Simulation summary

[GGA-PBEsol] monoclinic Li3Cr2MoO6 [C2/m, No. 12] (remark: doubtful): highest phonon frequency at q = 0 for the cell used in the calculation = 599.9 1/cm, maximum local spin moment = 2.101 Bohr magnetons
[HSE] orthorhombic ordered CsK0.5Rb0.5Se0.25S0.75 [Fmm2, No. 42]: highest phonon frequency at q = 0 for the cell used in the calculation = 165.2 1/cm, mixing enthalpy with respect to P-4m2 Cs2KRbS2 and P-4m2 Cs2KRbSe2 = 1.757 meV atom⁻¹
[HSE] monoclinic MgVO2 [C2/m, No. 12], uniaxial strain ∥ [100]: +2%, transverse dimensions constant: highest phonon frequency at q = 0 for the cell used in the calculation = 561.7 1/cm, maximum local spin moment = 2.369 Bohr magnetons, energy difference ΔE with respect to the unstrained lattice = 3.527 meV atom⁻¹, stress along the uniaxial loading direction (positive for tension) = 5.792 GPa
[GGA-PBEsol] tetragonal ordered Cu4Sn0.5Si0.5 [P4/m, No. 83]: highest phonon frequency at q = 0 for the cell used in the calculation = 287.3 1/cm, mixing enthalpy with respect to I4/m Cu4Si and I4/m Cu4Sn = 5.578 meV atom⁻¹
[SevenNet-0 (machine-learned potential)] RuRhSn4 [I422]: highest phonon frequency at q = 0 for the cell used in the calculation = 192.6 1/cm, mixing enthalpy with respect to I4/mcm RuSn2 and I4/mcm RhSn2 = 3.462 meV atom⁻¹
[PET-OMAD-S (machine-learned potential)] beta-GaN: highest phonon frequency at q = 0 for the cell used in the calculation = 656.2 1/cm
[GGA-PBEsol] chalcopyrite-type ZnSnSb2: highest phonon frequency at q = 0 for the cell used in the calculation = 201.4 1/cm
[HISS] trigonal ordered CdSe0.5S0.5 [P3m1, No. 156]: highest phonon frequency at q = 0 for the cell used in the calculation = 277.7 1/cm
[rVV10] monoclinic VCl2 [C2/m, No. 12], +1.5% shear deformation between [010] and [001]: highest phonon frequency at q = 0 for the cell used in the calculation = 303.5 1/cm, maximum local spin moment = 2.464 Bohr magnetons, energy difference ΔE with respect to the unstrained lattice = 0.133 meV atom⁻¹, stress in shear = 0.135 GPa
[rev-vdW-DF2] trigonal CsLiSnBr6 [P312, No. 149]: highest phonon frequency at q = 0 for the cell used in the calculation = 291.6 1/cm
[DFT-LDA] monoclinic ordered Mg0.5Cd0.5SiSbAs [C2, No. 5]: highest phonon frequency at q = 0 for the cell used in the calculation = 366.9 1/cm
[r²SCAN] rhombohedral Ba3SiSe4O [R3m, No. 160]: highest phonon frequency at q = 0 for the cell used in the calculation = 882.9 1/cm
[r²SCAN] CuAu4Sn [C2/m] (remark: doubtful: the cells may differ in a second way, such as a distortion that only some of them made, so their differences needn't come from the stated change): highest phonon frequency at q = 0 for the cell used in the calculation = 157.8 1/cm
[GGA-PBEsol] monoclinic ordered Ba2Si0.25Ge0.75O4 [Pm, No. 6]: highest phonon frequency at q = 0 for the cell used in the calculation = 881.0 1/cm, mixing enthalpy with respect to Pnma Ba2SiO4 and Pnma Ba2GeO4 = 1.954 meV atom⁻¹
[r²SCAN] monoclinic Au3AlRh2S6 [C2/m, No. 12]: highest phonon frequency at q = 0 for the cell used in the calculation = 443.5 1/cm, mixing enthalpy with respect to R-3m AuRhS2 and R-3m AuAlS2 = -26.06 meV atom⁻¹
[MACE-MPA-0 (machine-learned potential)] orthorhombic ordered ScAgAl0.5Ga0.5 [Amm2, No. 38]: highest phonon frequency at q = 0 for the cell used in the calculation = 296.4 1/cm
[r²SCAN] monoclinic Sr2SnPbO6 [Cm, No. 8]: highest phonon frequency at q = 0 for the cell used in the calculation = 662.4 1/cm, mixing enthalpy with respect to C2/m SrSnO3 and C2/m SrPbO3 = 2.755 meV atom⁻¹
[MACE-MPA-0 (machine-learned potential)] Y2AsO2 [I4/mmm]: highest phonon frequency at q = 0 for the cell used in the calculation = 597.7 1/cm
[r2SCAN+D3(BJ)] AgAu3TeSe [Cm]: highest phonon frequency at q = 0 for the cell used in the calculation = 217.1 1/cm, mixing enthalpy with respect to P4mm Ag4TeSe and P4mm Au4TeSe = -20.03 meV atom⁻¹
[GGA-PBEsol] cubic BAs [F-43m, No. 216]: highest phonon frequency at q = 0 for the cell used in the calculation = 728.5 1/cm
[r²SCAN] orthorhombic perovskite MgTiO3 [Pnma]: highest phonon frequency at q = 0 for the cell used in the calculation = 793.1 1/cm
[r²SCAN] tetragonal Fr2K2OCl2 [I4/mmm, No. 139]: highest phonon frequency at q = 0 for the cell used in the calculation = 266.1 1/cm
[PET-MAD-S 1.6 (machine-learned potential)] monoclinic TiVMoRuN2 [C2, No. 5]: highest phonon frequency at q = 0 for the cell used in the calculation = 654.0 1/cm, mixing enthalpy with respect to Imm2 Ti2MoRuN2 and Imm2 V2MoRuN2 = -4.886 meV atom⁻¹
[rVV10] IF [Cmcm]: highest phonon frequency at q = 0 for the cell used in the calculation = 413.9 1/cm